Calculations on a surface Ir atom (bonded to 9 Ir, and to Cl and Ti of the adsorbate; 0.1 Å above the adsorbate-free surface's top heavy atom) beside intact adsorbed TiCl4 on bare Ir(111) surface (θ = 0.98 nm⁻²) with r2SCAN+rVV10 yield a length of the shortest iridium–iridium bond of 2.68 Å, a maximum Ir–Ir bond length of 2.83 Å, an Ir–Cl bond length to the adsorbate of 2.41 Å and an Ir–Ti bond length to the adsorbate of 2.96 Å.

Calculations on the recoil ejection of Cl from the surface of initially clean TiN(100) with 5.6 Cl atoms added per nm² (Cl knocked outward at 0° to the surface normal, no atom higher, 1 Cl-Ti bond to the substrate, 0.71 nm² supercell at 0 K) with r2SCAN yield a chlorine–titanium bond length to the surface before the kick of 2.25 Å, a q_Bader of the kicked Cl (before the kick) of -0.57 e and an average QTAIM charge of the Ti atoms directly bonded to it before the impulse of 1.93 e.

With r2SCAN, we obtain for a Ga atom (neighbours O at 1.88, 1.90 and 1.90 Å; H at 1.53 Å; nearest metal Ga at 3.20 Å; 1.53 Å from the defect) at an O vacancy holding one H (charge -1; as H on metal; the missing O was bonded to 1 In, 1 Ga and 1 Zn; nearest metals In at 1.9 Å, Ga at 2.1 Å, Zn at 2.1 Å, Ga at 2.8 Å and Ga at 3.2 Å) in amorphous InGaZnO4 (remark: such values missed their lab check; a learned potential made the glass; it may ionize in a larger cell; metals trap two of the electrons, and in HSE06 such forms are almost never as stable as charge +1) a C_Q(⁷¹Ga) of -34.1 MHz and an asymmetry parameter η of the electric field gradient tensor of 0.24.

With HSE06-D3(BJ)//r2SCAN+rVV10, we obtain for an inhibitor layer of methoxytrimethylsilane (bound by SiMe3(OMe) + H* → SiC3H9* + CH4O) on amorphous SiO2 with 4.1 OH per nm² (1.45 nm² cell) (remark: r2SCAN+rVV10 missed its lab check on layers' densities and losses; one patch of a glass that a learned potential made; the slab has a lower form; this layer may not form) a saturated surface coverage, with filling stopped when sites run out or the energy gain per further molecule is more than 0.5 eV below that of the first of 2.8 molecules per nm².